According to r²SCAN, CuNb$_7$ [P4/mmm, tetragonal] has a mass density of 8.542 g/cm3, a mean nearest-neighbour (NN) spacing of 2.822 angstrom, a unit-cell parameter a of 6.430 angstrom, a c-axis lattice parameter of 3.356 angstrom and a mean distance d$_{avg}$ of the 14 nearest atoms from the Cu site of 3.008 angstrom.